Simulation summary

B4 zinc(II) oxide, N_O-Ga_Zn complex, charge +1, spin 1/2, about Cs symmetry, nucleus: Zn with 3 O at 1.96 to 1.99 Å and 1 N at 2.00 Å, 2.0 Å from the atom with the most spin, mean of 2 alike by HSE06 => ⁶⁷Zn electric quadrupole coupling e²qQ/h 7.86 MHz, nuclear quadrupole coupling asymmetry η 0.78, ∫(ρ↑ − ρ↓) dV over the atom's Voronoi cell 0.018 electrons, integrated s spin density inside the atomic PAW sphere -0.004 electrons, Nd↑ − Nd↓ in the atom's PAW sphere 0.021 electrons